Simulation summary

Task: estimate the optB88-vdW//r2SCAN+rVV10 result for bis(cyclopentadienyl)dimethylhafnium adsorbed on a full inhibitor layer of 3-hexyne (bound by hexyne → C6H9* + ½ H2; 2.7 per nm²) on pristine Cu(111) (1.48 nm² surface unit cell) (remark: not checked against measurements).
Answer: molecular adsorption energy (negative if bound) -0.74 eV

Q: What does ωB97M-V//r2SCAN+rVV10 give for H2 adsorbed on methylated amorphous SiO2 (a model of SiOCH), with 2.8 Si-CH3 and 1.4 OH per nm², carrying the product of Mo(CO)6 → Mo(CO)5* + CO (1.45 nm² surface unit cell) (remark: not checked against measurements; one patch of a glass that a learned potential made; the slab may have a lower form)?
A: The molecular adsorption energy (negative if bound) is -0.11 eV.

Task: estimate the optB88-vdW//r2SCAN+rVV10 result for tris(methylcyclopentadienyl)yttrium adsorbed on a full inhibitor layer of aniline (bound by aniline → C6H6N* + ½ H2; 2.7 per nm²) on pristine W(110) (1.48 nm² surface unit cell) (remark: not checked against measurements).
Answer: molecular adsorption energy (negative if bound) -1.23 eV

Q: What does RPBE//r2SCAN+rVV10 give for H2 adsorbed on a full inhibitor layer of iodoethane (bound by EtI → C2H5* + I*; 1.7 per nm²) on bare TiN(100) (1.78 nm² cell) (remark: r2SCAN+rVV10 missed its lab check on layers' densities and losses)?
A: The molecular adsorption energy (negative if bound) is 0.08 eV.

Task: estimate the r2SCAN+rVV10 result for H2 adsorbed on a full inhibitor layer of trimethoxy(propyl)silane (bound by Si(nPr)(OMe)3 → SiC5H13O2* + CH2O* + ½ H2; 2.0 per nm²) on pristine Mo(110) (1.54 nm² surface unit cell) (remark: this method missed its lab check on layers' densities and losses).
Answer: molecular adsorption energy (negative if bound) -0.05 eV

Q: What does HSE06-D3(BJ)//r2SCAN+rVV10 give for H2 adsorbed on β-Si3N4(0001) with 6.0 OH and 6.0 NH per nm², carrying the product of Mo(cht)(CO)3 → Mo(cht)(CO)2* + CO (1.50 nm² surface unit cell) (remark: not checked against measurements; the precursor's own reaction is doubtful; the slab has a lower form)?
A: The molecular adsorption energy (negative if bound) is -0.09 eV.

Q: What does rev-vdW-DF2//r2SCAN+rVV10 give for H2O adsorbed on a full inhibitor layer of 3-hexyne (bound by hexyne + H* → C6H11*; 2.7 per nm²) on a-MoO3 with 4.1 OH/nm² (Mo native oxide model) (1.46 nm² surface unit cell) (remark: r2SCAN+rVV10 missed its lab check on layers' densities and losses; one patch of a glass that a learned potential made)?
A: The molecular adsorption energy (negative if bound) is -0.81 eV.

Q: What does optB88-vdW//r2SCAN+rVV10 give for H2 adsorbed on amorphous WO3 with 4.1 OH per nm² (a model of tungsten's native oxide), carrying the product of O-H* + MoCp2H2 → O-MoH2(C5H5)* + CpH (1.46 nm² cell) (remark: not checked against measurements; one patch of a glass that a learned potential made)?
A: The molecular adsorption energy (negative if bound) is -0.12 eV.

Task: estimate the rev-vdW-DF2//r2SCAN+rVV10 result for H2 adsorbed on hydroxylated monoclinic ZrO2(-111), with 4.5 bridging OH per nm², carrying the product of O-H* + Mo(NMe2)4 → O-Mo(NMe2)3* + HNMe2 (1.33 nm² surface unit cell) (remark: not checked against measurements; a bond of the adsorbed molecule is much longer than in the gas; includes a rearrangement of the surface; the precursor's own reaction is doubtful).
Answer: molecular adsorption energy (negative if bound) -0.17 eV

Task: estimate the r2SCAN+rVV10 result for tricarbonyl(trimethylenemethane)ruthenium adsorbed on a full inhibitor layer of phenol (bound by phenol → C6H5O* + ½ H2; 2.5 per nm²), less one molecule per cell, on pristine Ru(0001) (1.57 nm² surface unit cell) (remark: not checked against measurements).
Answer: molecular adsorption energy (negative if bound) -4.00 eV

Task: estimate the optB88-vdW//r2SCAN+rVV10 result for butylsilane adsorbed on amorphous HfO2 with 6.7 OH/nm² (1.19 nm² surface unit cell) (remark: not checked against measurements; one patch of a glass that a learned potential made).
Answer: molecular adsorption energy (negative if bound) -0.96 eV

Q: What does r2SCAN+rVV10 give for MoCl5 adsorbed on a full inhibitor layer of phenylphosphonic acid (bound by PhPO3H2 + OH* → PC6H6O3* + H2O; 3.6 per nm²), less one molecule per cell, on amorphous Al2O3 with 7.2 OH per nm² (1.11 nm² cell) (remark: not checked against measurements; one patch of a glass that a learned potential made; the reference layer relaxed to a lower form; the slab has a lower form)?
A: The molecular adsorption energy (negative if bound) is -1.13 eV.

Q: What does rev-vdW-DF2//r2SCAN+rVV10 give for dicarbonyl(cyclopentadienyl)cobalt adsorbed on a full inhibitor layer of (dimethylamino)trimethylsilane (bound by SiMe3(NMe2) → SiC5H14N* + ½ H2; 2.0 per nm²) on pristine Co(0001) (1.47 nm² surface unit cell) (remark: not checked against measurements)?
A: The molecular adsorption energy (negative if bound) is -1.57 eV.

Q: What does HSE06-D3(BJ)//r2SCAN+rVV10 give for MoO2Cl2 adsorbed on a full inhibitor layer of (dimethylamino)trimethylsilane (bound by SiMe3(NMe2) + H* → SiC3H9* + C2H7N; 3.3 per nm²), less one molecule per cell, on Si0.5Ge0.5(100) with Si–Ge dimers each carrying OH on the Si and H on the Ge, the OH alternating sides along the row (1.22 nm² surface unit cell) (remark: not checked against measurements; one random arrangement of the alloy)?
A: The molecular adsorption energy (negative if bound) is -0.95 eV.

Q: What does rev-vdW-DF2//r2SCAN+rVV10 give for H2 adsorbed on Si(100)-(2×1), with one H on each dimer atom, carrying the product of Mo(MeCp)(CO)2(NO) → Mo(MeCp)(CO)(NO)* + CO (1.18 nm² surface unit cell) (remark: not checked against measurements)?
A: The molecular adsorption energy (negative if bound) is -0.07 eV.

Task: estimate the rev-vdW-DF2//r2SCAN+rVV10 result for tetrakis(dimethylamido)hafnium adsorbed on a full inhibitor layer of bis(dimethylamino)dimethylsilane (bound by SiMe2(NMe2)2 + H* → SiC4H12N* + C2H7N; 3.1 per nm²) on amorphous Ta2O5 with 4.7 OH/nm² (1.27 nm² surface unit cell) (remark: not checked against measurements; one patch of a glass that a learned potential made; the slab has a lower form).
Answer: molecular adsorption energy (negative if bound) -0.60 eV

Q: What does r2SCAN+rVV10 give for MoO2Cl2 adsorbed on a full inhibitor layer of butanal (bound by butanal → C4H7O* + ½ H2; 5.4 per nm²), less one molecule per cell, on pristine Pt(111) (1.67 nm² surface unit cell) (remark: not checked against measurements; it binds more strongly between the inhibitors; the reference layer relaxed to a lower form)?
A: The molecular adsorption energy (negative if bound) is -0.70 eV.

Q: What does r2SCAN+rVV10 give for H2 adsorbed on product state of O-H* + Ru(C6H6)(chd) → O-Ru(C6H6)(chd·H)* on a-TiO2 at 4.1 OH nm⁻² (1.46 nm² surface unit cell) (remark: not checked against measurements; one patch of a glass that a learned potential made)?
A: The molecular adsorption energy (negative if bound) is -0.10 eV.

Q: What does rev-vdW-DF2//r2SCAN+rVV10 give for pentakis(dimethylamido)tantalum adsorbed on a full inhibitor layer of bis(dimethylamino)dimethylsilane (bound by SiMe2(NMe2)2 → SiC4H12N* + C2H6N*; 1.3 per nm²), less one molecule per cell, on clean c-TaN(100), distorted (1.54 nm² surface unit cell) (remark: not checked against measurements; its electronic state is in doubt; the ideal slab's distortion is peculiar to this cell)?
A: The molecular adsorption energy (negative if bound) is -1.40 eV.

Q: What does RPBE//r2SCAN+rVV10 give for bis(cyclopentadienyl)ruthenium adsorbed on uncovered WC(0001) terminated by W (0.88 nm² surface unit cell) (remark: not checked against measurements; a lower, reacted state exists; the adsorbed molecule has a nearly broken bond)?
A: The molecular adsorption energy (negative if bound) is 0.33 eV.

Task: estimate the HSE06-D3(BJ)//r2SCAN+rVV10 result for bis(ethylcyclopentadienyl)ruthenium adsorbed on a full inhibitor layer of aniline (bound by aniline + OH* → C6H6N* + H2O; 4.9 per nm²) on wurtzite-phase ZnO(0001) hydroxylated to a coverage of 5.6 bridge-bonded OH per nm² (1.44 nm² surface unit cell) (remark: not checked against measurements; the polar slab has an unscreened field).
Answer: molecular adsorption energy (negative if bound) -0.81 eV